Calculated properties

Calculations on an O atom (bonded to 1 In, 1 Ga and 1 Zn; 2.85 Å from the defect) at an O vacancy holding one H (charge -1; as H on metal; the missing O was bonded to 1 Ga and 2 Zn; nearest metals Zn at 1.3 Å, Zn at 1.6 Å, Ga at 1.7 Å, In at 3.1 Å and Zn at 3.5 Å) in low-density a-InGaZnO4 (ρ = 5.24 g/cm³) with DFT (r2SCAN) (remark: not checked against measurements; a learned potential made the glass; metals trap two of the electrons, and in HSE06 such forms are almost never as stable as charge +1; without the cell's charged background, about 0.2 eV higher per unit of positive charge; with the core hole its sign may differ) yield an O 1s binding energy shift in the initial-state approximation, relative to the O mean in the pristine film of -0.45 eV and an initial-state oxygen 1s core-electron binding energy minus that of the same atom without the defect of -0.28 eV.